Calculated properties

Cd4Te3Se in Pmm2 by r2SCAN meta-GGA → slope of Eg(T) at 300 K from lattice expansion alone 0.01 meV/K, ΔEg from zero-point lattice expansion -6 meV, thermal expansion contribution to the band gap renormalization at 300 K (including zero-point expansion) 2 meV